Relaxed structures from a DFT study of these cases:
- a Si dangling bond (backed by two C and one N) with added O near the interface of nitrided SiO2 on 4H-SiC(11-20)
- a Si dangling bond (backed by two C and one N) near the interface of nitrided SiO2 on 4H-SiC(11-20)

They can include metastable forms and reference structures, such as a clean host or a free molecule. Learned potentials proposed many of the starting structures, and made any amorphous part.

A periodic cell (C68H3N12O61Si107, charge -1), relaxed in r2SCAN:
251
Lattice="10.6618 0 0 0 10.0772 0 0.2082 1.0451 27.3764" pbc="T T T"
Si 0.882 2.853 0.538
Si 2.62 0.187 0.592
C 2.723 2.13 0.567
Si 8.005 0.391 0.738
Si 9.963 5.373 0.674
Si 6.199 7.818 0.708
C 6.288 9.687 0.718
Si 6.265 2.845 0.787
Si 4.587 5.28 0.784
Si 0.933 7.84 0.786
N 7.84 2.132 0.924
N 0.876 4.645 0.863
N 6.211 4.601 0.905
N 4.628 7.035 0.908
N 10.013 7.135 0.916
N 1.005 9.596 0.866
C 8.934 4.662 2.124
C 3.61 9.657 2.132
Si 0.071 0.253 2.166
Si 5.363 0.265 2.205
C 0.048 2.13 2.153
Si 3.569 2.739 2.191
Si 8.929 2.768 2.158
C 3.581 4.639 2.227
Si 1.811 5.262 2.195
Si 7.17 5.279 2.195
C 1.878 7.149 2.232
C 7.205 7.169 2.154
Si 3.643 7.753 2.207
Si 8.982 7.798 2.181
C 8.958 9.697 2.169
C 5.34 2.147 2.256
Si 2.712 0.218 3.707
Si 8.068 0.25 3.733
C 2.692 2.116 3.733
Si 0.913 2.748 3.715
Si 9.823 5.277 3.719
Si 6.297 7.797 3.729
C 0.934 9.684 3.747
C 6.283 9.689 3.735
C 8.063 2.151 3.752
Si 6.272 2.765 3.761
C 0.935 4.642 3.757
C 6.284 4.66 3.764
Si 4.492 5.271 3.758
C 4.517 7.173 3.77
C 9.83 7.18 3.757
Si 0.957 7.792 3.754
Si 0.059 0.24 5.28
Si 5.392 0.238 5.271
C 0.05 2.133 5.287
C 5.38 2.133 5.295
Si 3.597 2.748 5.27
Si 8.939 2.759 5.284
C 3.603 4.639 5.295
C 8.938 4.649 5.277
Si 1.824 5.27 5.282
Si 7.164 5.281 5.287
C 1.841 7.168 5.295
C 7.174 7.176 5.28
Si 3.619 7.795 5.287
Si 8.95 7.799 5.284
C 3.612 9.684 5.269
C 8.943 9.688 5.284
C 2.715 2.132 6.826
C 8.046 2.136 6.833
Si 0.938 2.755 6.816
Si 6.269 2.76 6.822
C 0.941 4.644 6.83
C 6.273 4.649 6.831
Si 4.495 5.275 6.823
Si 9.829 5.278 6.813
C 4.503 7.172 6.833
C 9.835 7.173 6.827
Si 0.95 7.796 6.821
Si 6.28 7.798 6.811
C 0.946 9.684 6.833
C 6.276 9.686 6.818
Si 2.721 10.316 6.812
Si 8.054 10.319 6.816
Si 5.387 10.319 8.348
C 5.38 2.136 8.36
C 10.713 2.132 8.366
Si 3.603 2.758 8.362
Si 8.936 2.757 8.366
C 3.606 4.647 8.366
C 8.938 4.646 8.362
Si 1.829 5.277 8.358
Si 7.164 5.281 8.358
C 1.839 7.172 8.36
C 7.171 7.174 8.351
Si 3.615 7.798 8.362
Si 8.947 7.797 8.354
C 3.609 9.688 8.363
C 8.944 9.686 8.363
Si 10.72 10.316 8.37
C 2.711 2.134 9.917
C 8.042 2.135 9.914
Si 0.931 2.752 9.903
Si 6.265 2.762 9.89
C 0.938 4.642 9.901
C 6.273 4.651 9.901
Si 4.498 5.28 9.895
Si 9.823 5.274 9.897
C 4.51 7.177 9.906
C 9.84 7.17 9.893
Si 0.956 7.794 9.891
Si 6.287 7.8 9.883
C 0.947 9.683 9.927
C 6.278 9.688 9.883
Si 2.723 10.315 9.907
Si 8.056 10.318 9.898
C 5.382 2.148 11.426
C 10.704 2.128 11.445
C 8.924 4.64 11.448
C 3.619 4.656 11.437
Si 1.833 5.267 11.428
Si 7.151 5.285 11.436
C 1.85 7.174 11.418
C 7.179 7.182 11.417
Si 3.631 7.799 11.446
Si 8.966 7.799 11.424
C 8.941 9.691 11.445
Si 5.399 10.323 11.411
Si 8.919 2.746 11.461
Si 3.592 2.764 11.455
C 3.611 9.696 11.458
Si 10.719 10.308 11.475
C 2.666 2.144 13.042
C 8.019 2.126 13.044
Si 0.89 2.721 13.011
Si 6.25 2.771 12.98
C 0.931 4.625 12.979
C 6.265 4.661 13.018
Si 4.481 5.289 12.996
Si 9.844 5.283 12.957
C 4.554 7.172 13.015
C 9.889 7.17 12.959
Si 0.997 7.789 12.973
Si 6.32 7.797 12.973
C 6.294 9.692 12.953
Si 2.706 10.337 13.005
Si 8.071 10.298 13.01
C 0.952 9.677 13.082
N 2.015 7.106 14.242
N 10.575 2.006 14.329
N 5.224 2.143 14.26
N 3.491 4.626 14.314
N 7.323 7.139 14.276
Si 1.88 5.37 14.411
Si 8.937 7.817 14.436
N 9.011 9.579 14.351
Si 5.348 10.456 14.37
Si 8.99 2.765 14.538
Si 3.642 2.873 14.47
C 8.996 4.669 14.545
Si 7.24 5.38 14.465
Si 3.592 7.821 14.477
C 3.651 9.686 14.483
Si 10.6 10.33 14.567
H 3.142 10.04 15.39
O 6.353 10.114 15.579
O 0.915 5.155 15.73
O 9.643 7.111 15.749
H 8.411 2.273 15.807
O 6.461 4.931 15.811
Si 9.975 5.499 15.916
O 4.193 7.317 15.9
O 3.141 2.521 15.999
O 0.444 9.903 16.086
O 4.151 4.681 17.125
Si 5.735 5.047 17.231
Si 6.398 10.019 17.161
Si 3.329 3.322 17.416
O 9.523 5.049 17.404
Si 4.636 7.595 17.427
O 5.144 9.116 17.62
O 7.786 9.355 17.583
Si 0.534 9.985 17.722
O 6.4 1.418 17.765
O 5.834 6.562 17.772
O 0.384 1.458 18.124
O 1.894 3.586 18.079
O 6.4 3.997 18.254
O 1.962 9.456 18.27
O 3.409 7.339 18.444
O 4.213 2.504 18.51
O 10.083 9.153 18.573
Si 5.821 2.562 18.72
Si 0.941 2.672 19.021
Si 9.861 5.035 18.986
Si 8.528 9.29 19.013
O 0.412 6.073 19.288
Si 2.745 8.512 19.339
O 10.318 3.553 19.445
O 7.872 8.027 19.774
O 8.606 5.503 19.904
O 8.269 10.596 19.945
O 3.962 9.288 20.056
O 6.299 2.319 20.224
O 1.812 2.164 20.273
O 1.776 7.916 20.489
Si 0.638 6.803 20.726
Si 8.416 6.879 20.765
Si 7.209 1.205 20.975
O 9.883 7.437 21.206
O 6.156 10.133 21.449
Si 4.568 9.773 21.473
O 3.765 1.047 21.796
Si 2.366 1.841 21.75
O 0.995 5.71 21.86
O 7.446 6.648 22.021
O 8.049 1.973 22.123
O 1.203 0.951 22.454
O 4.293 8.593 22.538
O 2.687 3.172 22.606
O 9.682 4.101 22.645
O 7 4.239 22.912
Si 8.316 3.288 23.054
Si 0.182 5.146 23.159
Si 6.831 5.81 23.288
O 5.295 6.32 23.544
Si 4.93 7.893 23.85
O 10.173 6.355 23.964
O 6.375 8.553 24.062
Si 1.045 10.849 24.062
Si 2.351 3.402 24.189
O 1.264 4.568 24.176
O 10.153 10.804 24.424
O 1.87 9.553 24.531
O 8.533 2.818 24.586
O 7.683 6 24.655
O 1.769 2.021 24.766
O 8.884 8.277 24.987
O 7.581 10.55 24.954
O 3.637 3.768 25.08
Si 9.094 6.676 25.106
O 3.99 8.222 25.134
Si 8.907 1.377 25.209
Si 7.443 8.97 25.177
Si 2.828 9.168 25.776
Si 4.034 3.988 26.629
O 9.491 6.201 26.587
O 6.931 8.437 26.613
O 3.38 10.484 26.614
O 0.27 3.544 26.657
O 9.123 1.228 26.792
O 5.597 3.475 26.835
O 1.885 8.358 26.811
O 4.116 5.622 26.851
H 5.964 11.082 27.2

A periodic cell (C68H3N12O61Si107, charge +1), relaxed in r2SCAN:
251
Lattice="10.6618 0 0 0 10.0772 0 0.2082 1.0451 27.3764" pbc="T T T"
Si 2.616 0.174 0.579
C 2.716 2.139 0.556
Si 0.92 2.883 0.571
Si 7.995 0.383 0.721
Si 9.937 5.39 0.66
Si 6.191 7.825 0.693
C 6.277 9.695 0.71
Si 6.253 2.861 0.768
Si 4.577 5.297 0.767
Si 0.928 7.841 0.768
N 7.832 2.141 0.918
N 0.864 4.64 0.877
N 6.2 4.61 0.898
N 4.619 7.044 0.906
N 10.007 7.138 0.91
N 0.996 9.601 0.859
Si 8.911 2.788 2.146
C 8.928 4.671 2.122
C 7.197 7.178 2.147
C 3.603 9.667 2.127
Si 0.062 0.236 2.158
Si 5.359 0.266 2.198
C 0.021 2.129 2.176
C 5.338 2.151 2.246
Si 3.569 2.755 2.186
C 3.578 4.648 2.221
Si 1.818 5.282 2.201
Si 7.158 5.295 2.186
C 1.87 7.158 2.225
Si 3.64 7.762 2.201
Si 8.973 7.801 2.174
C 8.949 9.703 2.162
Si 2.714 0.222 3.706
Si 8.062 0.249 3.73
C 2.695 2.124 3.728
C 8.056 2.154 3.749
Si 0.928 2.769 3.721
Si 9.816 5.289 3.718
C 9.826 7.188 3.75
Si 6.294 7.803 3.724
C 0.932 9.693 3.742
C 6.278 9.696 3.728
Si 6.266 2.777 3.751
C 0.931 4.652 3.757
C 6.281 4.667 3.758
Si 4.49 5.283 3.754
C 4.513 7.182 3.764
Si 0.954 7.797 3.751
Si 0.056 0.242 5.281
Si 5.392 0.242 5.269
C 0.047 2.136 5.282
C 5.381 2.138 5.288
Si 3.6 2.759 5.267
Si 8.94 2.773 5.278
C 3.604 4.647 5.289
C 8.938 4.657 5.274
Si 1.829 5.284 5.284
Si 7.162 5.291 5.284
C 1.841 7.178 5.29
C 7.173 7.183 5.273
Si 3.621 7.803 5.286
Si 8.948 7.804 5.283
C 3.611 9.691 5.264
C 8.942 9.693 5.278
C 2.72 2.137 6.819
C 8.05 2.14 6.827
Si 0.948 2.768 6.816
Si 6.271 2.77 6.816
C 0.944 4.651 6.825
C 6.276 4.655 6.825
Si 4.497 5.284 6.823
Si 9.83 5.288 6.815
C 4.505 7.178 6.827
C 9.837 7.179 6.821
Si 0.953 7.803 6.822
Si 6.282 7.804 6.81
C 0.948 9.691 6.827
C 6.277 9.691 6.811
Si 2.725 10.321 6.814
Si 8.055 10.323 6.819
C 7.174 7.179 8.345
C 5.386 2.14 8.353
C 10.719 2.136 8.358
Si 3.608 2.766 8.362
Si 8.941 2.767 8.365
C 3.611 4.652 8.36
C 8.944 4.651 8.358
Si 1.833 5.285 8.363
Si 7.165 5.288 8.359
C 1.842 7.177 8.355
Si 3.621 7.803 8.365
Si 8.952 7.802 8.357
C 3.612 9.692 8.359
C 8.947 9.69 8.358
Si 0.063 10.321 8.374
Si 5.392 10.324 8.351
C 2.72 2.138 9.911
C 8.051 2.138 9.909
Si 0.939 2.761 9.906
Si 6.27 2.769 9.89
C 0.945 4.647 9.897
C 6.28 4.655 9.896
Si 4.501 5.286 9.9
Si 9.826 5.281 9.904
C 4.514 7.181 9.904
C 9.844 7.174 9.889
Si 0.963 7.799 9.896
Si 6.294 7.805 9.887
C 0.951 9.688 9.923
C 6.283 9.691 9.879
Si 2.731 10.321 9.913
Si 8.062 10.323 9.904
C 10.713 2.132 11.441
C 5.39 2.15 11.421
C 8.932 4.644 11.447
C 3.625 4.66 11.434
Si 1.837 5.273 11.437
Si 7.155 5.291 11.443
C 1.854 7.178 11.416
C 7.184 7.185 11.415
Si 8.974 7.804 11.432
C 8.947 9.694 11.441
Si 5.407 10.327 11.419
Si 3.598 2.77 11.461
Si 8.927 2.752 11.467
Si 3.639 7.803 11.454
C 3.616 9.699 11.457
Si 10.727 10.314 11.484
C 2.676 2.149 13.039
C 8.029 2.13 13.041
Si 0.898 2.727 13.019
Si 6.257 2.776 12.985
C 0.939 4.629 12.979
C 6.273 4.665 13.016
Si 4.487 5.295 13.004
Si 9.848 5.288 12.968
C 4.559 7.176 13.015
C 9.895 7.175 12.959
Si 1.003 7.794 12.981
Si 6.327 7.802 12.981
C 6.3 9.695 12.951
Si 2.715 10.342 13.014
Si 8.078 10.304 13.02
C 0.957 9.681 13.08
N 2.022 7.11 14.239
N 10.582 2.009 14.325
N 5.231 2.144 14.254
N 3.496 4.628 14.31
N 7.331 7.141 14.274
N 9.02 9.582 14.346
Si 1.887 5.377 14.422
Si 8.943 7.821 14.448
Si 5.358 10.459 14.382
Si 8.999 2.771 14.547
Si 3.651 2.877 14.482
C 9.004 4.672 14.549
Si 7.245 5.381 14.476
Si 3.598 7.825 14.49
C 3.658 9.691 14.486
Si 10.61 10.333 14.579
H 3.153 10.045 15.396
O 6.367 10.113 15.579
O 0.921 5.157 15.731
O 9.652 7.113 15.75
H 8.415 2.266 15.807
O 6.458 4.928 15.808
Si 9.981 5.502 15.932
O 4.195 7.312 15.903
O 3.147 2.52 15.999
O 0.452 9.89 16.081
O 4.155 4.677 17.121
Si 5.737 5.043 17.238
Si 6.402 10.014 17.168
Si 3.333 3.318 17.425
O 9.528 5.05 17.411
Si 4.64 7.591 17.435
O 5.138 9.117 17.61
O 7.783 9.336 17.587
Si 0.536 9.969 17.725
O 6.407 1.415 17.763
O 5.843 6.561 17.767
O 0.384 1.446 18.106
O 1.892 3.576 18.075
O 6.407 3.992 18.252
O 1.962 9.437 18.266
O 4.219 2.5 18.513
O 3.417 7.329 18.452
O 10.083 9.138 18.569
Si 5.829 2.557 18.722
Si 0.936 2.656 19.009
Si 9.862 5.017 18.998
Si 8.529 9.276 19.016
O 0.42 6.043 19.31
Si 2.744 8.5 19.343
O 10.312 3.53 19.441
O 7.882 8.013 19.784
O 8.604 5.483 19.912
O 8.268 10.582 19.947
O 3.954 9.293 20.056
O 6.305 2.313 20.226
O 1.809 2.139 20.259
O 1.779 7.902 20.496
Si 0.649 6.783 20.74
Si 8.421 6.861 20.771
Si 7.208 1.192 20.973
O 9.889 7.402 21.228
Si 4.562 9.769 21.472
O 6.149 10.128 21.457
Si 2.355 1.826 21.734
O 3.752 1.037 21.819
O 1.02 5.699 21.889
O 7.447 6.632 22.029
O 8.05 1.955 22.129
O 1.186 0.956 22.458
O 4.284 8.584 22.538
O 2.657 3.17 22.592
O 9.674 4.102 22.646
O 6.99 4.219 22.926
Si 8.312 3.275 23.043
Si 0.177 5.137 23.16
Si 6.824 5.793 23.283
O 5.287 6.3 23.551
Si 4.924 7.876 23.835
O 10.181 6.35 23.976
O 6.372 8.53 24.055
Si 1.035 10.842 24.057
Si 2.333 3.386 24.164
O 1.218 4.53 24.224
O 10.149 10.769 24.44
O 1.874 9.554 24.528
O 8.546 2.805 24.583
O 7.674 5.987 24.66
O 1.741 2.023 24.785
O 8.881 8.267 25.009
O 7.56 10.535 24.962
O 3.616 3.765 25.065
Si 9.084 6.666 25.092
O 3.996 8.21 25.138
Si 8.891 1.353 25.188
Si 7.432 8.952 25.166
Si 2.833 9.157 25.758
Si 4.032 4.005 26.593
O 9.496 6.174 26.581
O 6.92 8.427 26.612
O 3.377 10.476 26.616
O 9.111 1.234 26.782
O 5.581 3.479 26.829
O 10.84 3.46 26.794
O 4.099 5.631 26.844
O 1.888 8.353 26.808
H 5.958 11.086 27.188

A periodic cell (C68H3N12O61Si107, charge +1), relaxed in r2SCAN:
251
Lattice="10.6618 0 0 0 10.0772 0 0.2082 1.0451 27.3764" pbc="T T T"
Si 2.664 0.114 0.611
C 2.779 2.066 0.573
Si 8.019 0.412 0.711
Si 1.104 2.826 0.742
Si 9.799 5.449 0.699
Si 6.204 7.825 0.707
C 6.307 9.699 0.696
Si 6.271 2.865 0.773
Si 4.604 5.297 0.767
Si 0.928 7.835 0.769
N 1.013 9.593 0.846
N 7.854 2.167 0.895
N 6.217 4.616 0.9
N 0.782 4.663 0.891
N 4.629 7.043 0.909
N 9.986 7.164 0.913
C 0.03 2.12 2.064
C 8.907 4.681 2.145
C 3.634 9.653 2.14
Si 0.075 0.218 2.16
Si 5.39 0.266 2.202
C 5.366 2.151 2.243
Si 3.615 2.737 2.224
Si 8.89 2.792 2.162
C 3.596 4.64 2.21
Si 1.884 5.33 2.234
Si 7.14 5.3 2.217
C 1.883 7.178 2.224
C 7.199 7.185 2.161
Si 3.665 7.761 2.217
Si 8.963 7.828 2.203
C 8.958 9.719 2.155
Si 2.726 0.22 3.718
Si 8.071 0.261 3.741
C 2.698 2.124 3.723
C 8.073 2.164 3.742
Si 0.932 2.764 3.719
C 0.927 4.658 3.703
Si 9.81 5.306 3.734
Si 6.298 7.811 3.745
C 0.939 9.702 3.733
C 6.29 9.702 3.731
Si 6.277 2.775 3.77
C 6.28 4.668 3.767
Si 4.5 5.284 3.777
C 4.519 7.179 3.772
C 9.829 7.202 3.753
Si 0.955 7.811 3.765
Si 0.06 0.249 5.285
Si 5.396 0.248 5.28
C 0.051 2.146 5.252
C 5.384 2.143 5.286
Si 3.603 2.759 5.286
Si 8.938 2.775 5.29
C 3.599 4.648 5.287
C 8.94 4.664 5.271
Si 1.827 5.288 5.284
Si 7.163 5.296 5.302
C 1.839 7.182 5.285
C 7.176 7.188 5.279
Si 3.621 7.806 5.3
Si 8.948 7.814 5.298
C 3.615 9.694 5.265
C 8.946 9.702 5.277
C 2.717 2.141 6.818
C 8.05 2.149 6.822
Si 0.943 2.767 6.816
Si 6.271 2.771 6.83
C 0.939 4.655 6.809
C 6.273 4.659 6.827
Si 4.495 5.287 6.834
Si 9.827 5.292 6.824
C 4.503 7.182 6.829
C 9.835 7.185 6.823
Si 0.948 7.808 6.829
Si 6.28 7.81 6.823
C 0.947 9.697 6.822
C 6.278 9.697 6.813
Si 2.723 10.325 6.822
Si 8.055 10.331 6.825
C 10.714 2.143 8.348
C 7.17 7.184 8.349
C 5.381 2.146 8.354
Si 3.605 2.767 8.371
Si 8.937 2.768 8.371
C 3.604 4.656 8.36
C 8.938 4.656 8.356
Si 1.83 5.287 8.361
Si 7.163 5.292 8.368
C 1.838 7.182 8.352
Si 3.614 7.808 8.372
Si 8.945 7.807 8.365
C 3.61 9.697 8.358
C 8.944 9.697 8.357
Si 5.388 10.329 8.357
Si 10.72 10.326 8.375
C 2.712 2.143 9.91
C 8.044 2.144 9.907
Si 0.933 2.762 9.904
Si 6.266 2.771 9.896
C 0.937 4.651 9.89
C 6.272 4.66 9.897
Si 4.498 5.289 9.902
Si 9.823 5.283 9.904
C 4.509 7.186 9.903
C 9.838 7.179 9.889
Si 0.954 7.803 9.896
Si 6.286 7.809 9.892
C 0.947 9.693 9.919
C 6.278 9.697 9.88
Si 2.723 10.324 9.914
Si 8.056 10.327 9.905
C 10.704 2.136 11.437
C 5.382 2.155 11.422
C 8.923 4.648 11.444
C 3.618 4.663 11.433
Si 1.832 5.275 11.431
Si 7.15 5.293 11.443
C 1.849 7.181 11.413
C 7.177 7.19 11.416
Si 8.964 7.807 11.431
C 8.94 9.699 11.441
Si 5.398 10.331 11.418
Si 3.592 2.772 11.46
Si 8.92 2.754 11.466
Si 3.63 7.806 11.453
C 3.611 9.703 11.455
Si 10.718 10.316 11.479
C 8.019 2.133 13.04
C 2.666 2.151 13.037
Si 0.891 2.728 13.012
Si 6.251 2.778 12.984
C 0.93 4.632 12.973
C 6.265 4.667 13.016
Si 4.48 5.296 13.001
Si 9.843 5.29 12.961
C 4.552 7.179 13.013
C 9.887 7.177 12.958
Si 0.994 7.795 12.975
Si 6.318 7.804 12.979
C 6.292 9.699 12.952
Si 2.705 10.343 13.009
Si 8.069 10.305 13.015
C 0.95 9.683 13.075
N 2.013 7.111 14.236
N 10.574 2.009 14.322
N 5.223 2.147 14.257
N 3.49 4.63 14.311
N 7.322 7.143 14.276
N 9.01 9.585 14.348
Si 1.881 5.376 14.413
Si 8.935 7.823 14.442
Si 5.346 10.461 14.376
Si 8.991 2.771 14.541
Si 3.641 2.878 14.473
C 8.997 4.674 14.545
Si 7.239 5.384 14.47
Si 3.588 7.826 14.481
C 3.649 9.691 14.484
Si 10.599 10.334 14.567
H 3.139 10.046 15.39
O 6.35 10.116 15.582
O 0.916 5.157 15.728
O 9.644 7.114 15.748
H 8.41 2.273 15.806
O 6.458 4.926 15.809
Si 9.977 5.503 15.919
O 4.186 7.31 15.899
O 3.136 2.52 15.995
O 0.445 9.893 16.078
O 4.15 4.672 17.127
Si 5.734 5.039 17.233
Si 6.39 10.004 17.165
Si 3.327 3.313 17.418
O 9.531 5.05 17.407
Si 4.632 7.583 17.427
O 5.129 9.108 17.618
O 7.771 9.32 17.583
Si 0.53 9.964 17.714
O 6.409 1.398 17.782
O 5.834 6.554 17.772
O 0.379 1.436 18.119
O 1.892 3.569 18.086
O 6.402 3.985 18.253
O 1.954 9.434 18.269
O 3.408 7.319 18.448
O 4.212 2.49 18.509
O 10.079 9.131 18.565
Si 5.821 2.552 18.717
Si 0.931 2.651 19.01
Si 9.86 5.01 18.988
Si 8.525 9.268 19.003
O 0.42 6.032 19.318
Si 2.737 8.491 19.333
O 10.308 3.526 19.445
O 7.886 8.012 19.793
O 8.602 5.476 19.908
O 8.264 10.576 19.938
O 3.949 9.277 20.055
O 6.293 2.31 20.229
O 1.793 2.139 20.277
O 1.776 7.899 20.498
Si 0.65 6.777 20.74
Si 8.422 6.852 20.764
Si 7.2 1.183 20.956
O 9.888 7.381 21.245
Si 4.561 9.755 21.463
O 6.146 10.119 21.456
Si 2.353 1.81 21.737
O 3.746 1.018 21.82
O 1.032 5.704 21.904
O 7.448 6.618 22.028
O 8.046 1.939 22.122
O 1.186 0.956 22.486
O 4.284 8.577 22.541
O 2.668 3.136 22.624
O 9.656 4.118 22.624
O 6.981 4.2 22.931
Si 8.31 3.266 23.018
Si 10.83 5.135 23.151
Si 6.821 5.778 23.272
O 5.289 6.292 23.55
Si 4.924 7.865 23.832
O 10.187 6.331 24.009
O 6.365 8.536 24.071
Si 1.024 10.828 24.076
Si 2.315 3.364 24.179
O 1.178 4.485 24.221
O 10.134 10.714 24.443
O 1.887 9.559 24.548
O 8.581 2.789 24.557
O 7.667 5.971 24.656
O 1.663 2.035 24.845
O 8.873 8.254 25.02
O 7.557 10.525 25.039
O 3.594 3.738 25.087
Si 9.067 6.654 25.094
O 3.99 8.174 25.139
Si 8.893 1.338 25.181
Si 7.422 8.934 25.19
Si 2.839 9.125 25.769
Si 4.058 3.995 26.599
O 9.446 6.157 26.605
O 6.924 8.394 26.631
O 3.4 10.433 26.631
O 9.187 1.349 26.774
O 5.607 3.483 26.821
O 1.876 8.319 26.809
O 1.24 5.022 26.918
O 4.113 5.616 26.855
H 5.975 11.088 27.181
